Calculated properties

Formula	Space group	Case	Functional	Remark	Result
ordered Mg0.5Cd0.5Te(01-18) surface	#160	terminated by MgCdTe2 over MgCdTe2, from the bulk band edges	r2SCAN+rVV10	-	electron affinity (EA) 3.92 eV
beta-Ga2O3	C2/m	Ge on Ga's site next to Zr on Ga's site	r2SCAN	-	E_b (energy released on pairing) for Ge_{Ga}^• + Zr_{Ga}^• ⇌ (Ge_{Ga}-Zr_{Ga})^•• -0.31 eV
iridium palladium boride (IrPdB)	#43	(210) face, terminated by Ir2B2 over Pd	r2SCAN	-	scalar surface stress ½ Tr f (positive if tensile) 1.4 N/m
polonium(IV) oxide (PoO2)	#225	interstitial hydrogen, under the most favorable growth conditions for the defect	r2SCAN with HSE06 band edges	-	defect formation energy at the valence band maximum (q = +1) -1.03 eV; defect formation energy at the valence band maximum (q = -1) 3.65 eV
2H-molybdenum sulfoselenide	-	fluorine at the selenium position	r2SCAN+rVV10 with HSE06 band edges	-	ZPL energy for electron capture by the +1 charge state 0.82 eV; Franck–Condon shift for electron capture at charge +1 0.31 eV; ⟨ħω⟩ (e⁻ capture, initial q = +1) 27 meV; lower bound to the Huang-Rhys S factor for electron capture at a centre in charge state +1 11.4; classical activation energy for non-radiative electron capture by a centre of charge +1 0.21 eV; PL band maximum ħω_max for radiative capture of a CBM electron in charge state +1 0.51 eV
CsSbO2(010) surface	#15	terminated by Cs over Sb	r2SCAN	-	specific surface energy 0.13 J m-2
hexagonal gallium mononitride	-	scandium at the gallium position complexed with zinc at the gallium position	r2SCAN	-	trap level E_t − E_v (1-/0) 0.17 eV
gold aluminum selenide (AuAlSe2)	#84	(211) face, terminated by Al over Se	r2SCAN+rVV10	-	outward relaxation of surface Al atoms relative to the slab center -0.75 Å
Sr4RhTaO8	Cmmm	interstitial O	r2SCAN with HSE06 band edges	further charges may be stable	trap level E_t − E_v (2-/0) 1.59 eV; trap depth E_c − E_t (2-/0) 1.91 eV
KGeO(PO4)	Pna21	Sb on Ge's site, site 4a at 0.13 0.5 0.56	r2SCAN with HSE06 band edges	-	ZPL position for hole capture by a center of charge -1 3.67 eV; relaxation energy for hole capture in charge state -1 1.63 eV; ⟨ħω⟩ (h⁺ capture, initial q = -1) 64 meV; crossing-point barrier for nonradiative multiphonon hole capture by the center in charge state -1 0.64 eV; photoluminescence peak energy for radiative recombination of a valence-band hole with the defect in charge state -1 2.04 eV; full width at half maximum of the emission band at 300 K for hole capture at charge -1 0.83 eV
neodymium rhodium silicide (NdRhSi2)	#63	(001) face, terminated by NdRhSi2 over NdRhSi2	r2SCAN	-	work function 3.93 eV
copper phosphide (CuP10)	#2	silicon at the phosphorus position, 2i position, fractional coordinates 0.5, 0.63, 0.25	r2SCAN+rVV10 with HSE06 band edges	-	unpaired-spin count for q = 0 1; unpaired-spin count for q = -1 0.00
ZrSi2O6	#15	aluminum at the silicon position	r2SCAN with HSE06 band edges	further charges may be stable	unpaired-spin count for q = 0 1; unpaired-spin count for q = -1 0.00
strontium tin oxide (Sr3Sn2O7)	#63	neutral missing oxygen atom, Wyckoff 4c, x = 0, y = 0.68, z = 0.25, oxygen-rich	r2SCAN	-	energy of formation 4.63 eV
Cu4CdZnSn2S8(001) surface	#111	terminated by half a layer of Cu over 2 S and CdSn, from the bulk band edges	HSE06	-	ionisation energy 5.53 eV
lithium metatantalate (LiTaO3)	#161	copper hopping between interstitial positions, rhombohedral, charge state +2, unpaired electrons: 1	r2SCAN	-	migration energy for two-dimensional diffusion in the (0 0 1) plane 1.03 eV; activation barrier for 3D migration (upper bound) 1.75 eV
gallium orthovanadate (GaVO4)	#63	missing gallium atom, under the most favorable growth conditions for the defect	r2SCAN with HSE06 band edges	further charges may be stable	E_form (E_F at midgap) 3.99 eV
strontium aluminum antimonide (Sr3AlSb3)	#64	(001) face, terminated by Sr over 2 Sr	r2SCAN+rVV10	-	specific surface energy 0.47 J m-2
B0.938Fe0.062As	F-43m	random alloy	r2SCAN	-	V/N 14.0 A^3/atom
C18H32MnN2O8P2(111) surface	#2	terminated by half a layer of H over H, from the bulk band edges	r2SCAN+rVV10	-	ionisation energy 3.88 eV
TiO2(B)	C2/m	Ga on Ti's site, site 4i at 0.19 0 0.78	r2SCAN with HSE06 band edges	further charges may be stable	unpaired-spin count for q = 0 1; unpaired-spin count for q = -1 0.00
Chevrel phase CdMo6S8(01-12) surface	-	terminated by S over S and Mo	r2SCAN	-	specific surface energy 0.65 J m-2
rhombohedral perovskite lanthanum aluminium oxide	-	magnesium at the aluminum position complexed with magnesium at the aluminum position	PBE0	the host may rearrange around Mg_Al–Mg_Al(+1)	E_b (energy released on pairing) for Mg_{Al}^× + Mg_{Al}^• ⇌ (Mg_{Al}-Mg_{Al})^• 0.54 eV
Bi2GeTe4	#166	neutral missing germanium atom, Ge-rich chemical potentials	r2SCAN+rVV10	-	formation energy before relaxation 0.79 eV; change in total magnetic moment 0.0 μ_B